First-principles data

Calculations on FrNa2NbSe4 (space group I-42m) with r2SCAN+rVV10 yield a number of electrons in occupied 4d states per Nb atom of 3.9, a number of electrons in occupied 4p states per Se atom of 4.8 and a selenium 4p band centre (filled states only, valence band top at zero) of -1.28 eV.
Calculations on Hf2NiSi2 (space group P4/mbm) with r2SCAN yield a number of electrons in occupied 5d states per Hf atom of 3.3, a barycentre of the filled part of the Hf 5d band referenced to the Fermi energy of -3.02 eV, a number of electrons in occupied 3d states per Ni atom of 8.8, a barycentre of the filled part of the Ni 3d band referenced to the Fermi energy of -2.45 eV, a number of electrons in occupied 3p states per Si atom of 3.0 and a barycentre of the filled part of the Si 3p band referenced to the Fermi energy of -4.18 eV.